Calculated properties

- Bi2FeAlO6 in C2/m: r2SCAN+U energy above competing phases 30 meV/atom
- Ag2TeI6 in Cc: r²SCAN energy above competing phases 13 meV/atom
- PtI3Cl in Cc: r2SCAN+rVV10 energy above competing phases 23 meV/atom
- NiMnAl2O6 in R3: r2SCAN+U energy above competing phases 18 meV/atom
- SrZnGe in P-6m2: r²SCAN energy above competing phases 20 meV/atom, states at Fermi level 0.28 per eV per atom
- Gd2GaGe2 in P4/mbm: r²SCAN energy above competing phases 49 meV/atom, states at Fermi level 0.47 per eV per atom
- Na4NiO4 in P-1: r²SCAN energy above competing phases 32 meV/atom, cohesive energy 3.60 eV/atom
- MnFe2HfO6 in R3: r2SCAN+U energy above competing phases 68 meV/atom
- DyRh4In3 in I4/mmm: r²SCAN energy above competing phases 14 meV/atom, states at Fermi level 0.25 per eV per atom
- MgV3O6 in R3: r2SCAN+rVV10 energy above competing phases 10 meV/atom, states at Fermi level 0.20 per eV per atom
- KCuCl2 in I-42d: PBE energy above competing phases 46 meV/atom